First-principles data

Within DFT-PBEsol, Zr3NiO [Cmcm] ((010) biaxial strain, ε = +0.75%) is found to have a lowest optical phonon at the zone centre (negative if imaginary) of 89.45 cm⁻¹.
Within MACE-MPA-0 (machine-learned potential), CaAg2 [Imma] ((010) biaxial strain, ε = +1.5%) is found to have a lowest optical phonon at the zone centre (negative if imaginary) of 50.96 cm⁻¹.